With r2SCAN, we obtain for Sc₂CoSiGe [C2/m, no. 12] a density of states within about 0.2 eV of the Fermi level of 0.578 states/eV per atom. With r2SCAN, we obtain for Ca₂MgSe₃ [Immm, no. 71] a volume of 24 Å³/atom.